## Ti3Te [Pm-3m], (111) surface plane, film 14.1 angstroms in thickness
WC results
calculated band gap: 0.00 eV

## ordered Sr0.5Ca0.5AuSn [P-3m1], (11-20) surface plane, film 7.2 angstroms in thickness
HSE12s results
calculated band gap: 0.00 eV

## ordered MgSnP1.5As0.5 [C2], silver dopant on a magnesium site (Ag_{Mg}), 1 of 12 replaced
TM results
remark: doubtful: it includes the strain energy of another functional's geometry
substitution energy: 2.37 eV

## ScTiIr, (001) film, about 8 Å thick (on the ordered crystal's own axes), with Y for the outermost Sc
HSE06 hybrid DFT results
calculated band gap: 0.00 eV

## Y4BSe3 [Cmmm]
r²SCAN-L results
formation energy: -1.62 eV per atom

## InMgCl3 [Pm-3m], neutral chlorine vacancy defect (Vac_{Cl}), 40-atom simulation cell, with respect to the elemental phases
DFT (PBEsol) results
formation energy: 4.07 eV

## Zr6RuInSi [P-6]
r²SCAN+SOC results
density of states within about 0.4 eV of the Fermi level: 1.020 states/eV per atom
energy of mixing from Zr6RuSi2 and Zr6RuIn2 in the P-62m structure: -9.555 meV/atom

## ZrHf2S2Se4 [P-3m1]
RS-DDH results
calculated widest gap near the Fermi level: 0.918 eV
calculated gap between filled and empty levels: 0.918 eV

## PtSnS2Se2 [C2], indium dopant on a tin site (In_{Sn}), 1 of 4 replaced
r2SCAN meta-GGA results
lattice constant a: 8.455 Å
lattice constant b: 8.333 Å
lattice constant c: 5.028 Å
mean distance from the doped site to its 6 nearest neighbours: 2.917 Å
change in volume per atom: -2.973 %

## CoVGe [Pnma], (100) surface plane, film 8.9 angstroms in thickness
HSE06 hybrid DFT results
remark: doubtful: it includes the strain energy of another functional's geometry
surface energy: 2.00 J/m²

## In2TeS4 [I4/m], (100) surface, 10.9 Å film
HISS+SOC results
ionization potential: 7.12 eV

## Ni5Ge [Cmmm]
MACE-MPA-0 (machine-learned potential) results
lowest optical phonon at the zone centre (negative if imaginary): 143.2 cm⁻¹

## Si5C3 [I-42m]
PET-OMAD-S+D3(BJ) (machine-learned potential) results
formation energy: 0.02 eV per atom

## PbZnCa [P6_3mc], (11-20) surface plane, film 11.8 angstroms in thickness
r²SCAN+SOC results
density of states within about 0.2 eV of the Fermi level: 0.210 states/eV per atom

## Ir2FeNb [P4/mmm], neutral iron on the iridium site (Fe_{Ir}), 32-atom supercell
DFT (PBEsol) results
remark: doubtful
density of states within about 0.4 eV of the Fermi level: 0.798 states/eV per atom
spin polarisation near the Fermi level: -26.38 %
net spin moment of the cell: 8.104 μB
largest spin moment on one atom: 1.418 μB

## Ni2AgCuAl6 [P3m1]
MACE-MPA-0 (machine-learned potential) results
shear modulus (Hill average): 56.11 GPa
Young's modulus (Hill average): 144.2 GPa
elastic constant C11: 189.8 GPa
elastic constant C12: 82.36 GPa
elastic constant C13: 69.62 GPa
elastic constant C33: 183.1 GPa

## PdCaF4 [I4/mcm], strontium dopant on a calcium site (Sr_{Ca}), 1 of 4 replaced
r2SCAN meta-GGA results
substitution energy: -0.04 eV

## HfTiZnGa [I-4m2], (100) surface, 6.2 Å film
DFT-LDA results
density of states within about 0.2 eV of the Fermi level: 1.239 states/eV per atom

## Pd2NiTe4 [C2/m], Fe substituting for Pd, 1 in 8
r2SCAN meta-GGA results
substitution energy: 1.30 eV

## SnWNbS6 [Cm], two-dimensional structure, 2-layer stack
vdW-DF3-opt2 results
work function: 6.00 eV

## LiCaSb [Pnma], (001) surface, 4.1 Å film
HSE12 results
calculated band gap: 1.88 eV

## V3Cr [P4/mmm]
HISS results
calculated band gap: 0.00 eV

## Mo2W3Ta2 [R-3m], (0001) surface plane, film 12.9 angstroms in thickness
r2SCAN meta-GGA results
density of states within about 0.2 eV of the Fermi level: 0.780 states/eV per atom

## nickel(II) telluride (NiTe) [R3m], sulfur dopant on a tellurium site (S_{Te}), 1 of 15 replaced
r²SCAN+SOC results
remark: doubtful: it includes the strain energy of another functional's geometry
substitution energy: -0.12 eV